Simulation summary

HSE12 predicts that a (001)-oriented Ni₂B surface in Pnma, No. 62 (12.5 Å film) has a density of electronic states g(E) within roughly 0.2 eV on either side of the Fermi level of 0.328 states/eV per atom.